TiAlO3 (R-3, no. 148), +0.5% (0001) biaxial strain
functional: r2SCAN meta-GGA
DOS within ~0.2 eV of E_F: 0.393 states/eV per atom
DOS spin polarization near E_F: 100 %
maximum site-projected spin moment: 0.858 μ_B
ΔE vs. the undeformed cell: 0.600 meV atom⁻¹
average in-plane normal stress (+ tensile, − compressive): 2.243 GPa